Computed values

According to DFT (PBE), Ta2VMn (P2/m) has a shortest distance from Mn to its first shell of neighbours of 2.615 Å and a longest distance from Mn to its first shell of neighbours of 3.181 Å.

According to DFT (PBEsol), monoclinic NaLiMn3O6 (#5) has a shortest distance from Mn to its first shell of neighbours of 1.879 Å and a longest distance from Mn to its first shell of neighbours of 2.163 Å.